Simulation summary

[HSE06 hybrid DFT] Co2ZnSi, (110) film, about 11 Å thick (on the ordered crystal's own axes): average DOS within approximately ±0.2 eV of the Fermi level = 0.325 states/eV per atom
[optB86b-vdW+U+SOC] Mg3Gd (space group Fm-3m), (110) surface, 7.7 Å film (remark: not the ground state; doubtful): average DOS within approximately ±0.2 eV of the Fermi level = 0.828 states/eV per atom
[HSE06+D3(BJ)] triclinic BiTeSe4 (space group P-1), isolated sheet, thickness 1 layer: average DOS within approximately ±0.2 eV of the Fermi level = 0.473 states/eV per atom
[DFT-LDA] rhombohedral Mg4NiAu2 (space group R-3m): average DOS within approximately ±0.2 eV of the Fermi level = 0.369 states/eV per atom
[HISS] TiRh2, (010) surface slab, ≈8 Å thick, Rh → Ir substitution at the outermost Rh sites: average DOS within approximately ±0.2 eV of the Fermi level = 0.504 states/eV per atom
[DFT (PBEsol)] tetragonal La5AgIn4 (space group P4/mmm): average DOS within approximately ±0.2 eV of the Fermi level = 0.902 states/eV per atom
[r2SCAN meta-GGA] V4NiGa (space group Cmmm), (100) surface, 5.9 Å film: average DOS within approximately ±0.2 eV of the Fermi level = 1.019 states/eV per atom
[HSE06 hybrid DFT] Al2Cu, (010) surface slab, roughly 8 Å in thickness, a {110} face of the cubic parent, outermost copper substituted with cobalt (remark: doubtful): average DOS within approximately ±0.2 eV of the Fermi level = 0.331 states/eV per atom